Simulation summary

According to r²SCAN+D3(BJ), the $\mathrm{V_{Mo}}^{×}$ defect in MoNbS$_2$Se$_2$ (P$\bar{6}$m2, No. 187) (periodic cell with 24 atoms) has a density of states within about 0.4 eV of the Fermi energy of 0.661 states/eV per atom.

According to mBJ, the $\mathrm{V_{Cl}}^{×}$ defect (next to 5 Li) in CrLi$_5$Cl$_8$ (Cmmm, No. 65) (periodic cell with 28 atoms) has a net μ$_{spin}$ per cell of 5 Bohr magnetons and a max. atomic spin moment m$_s$ of 2.333 Bohr magnetons.

At the SevenNet-l3i5 (machine-learned potential) level, the (010) surface of RuIrO4 (Cmmm) (6.3 Å film) shows a specific surface energy of 0.99 J/m².

According to HSE06 hybrid DFT, Ga$_6$PSb$_5$ (Pmm2, No. 25) has a computed largest E$_g$ near the Fermi energy of 0.610 eV and a computed energy of the lowest unoccupied state relative to the highest occupied state of 0.610 eV.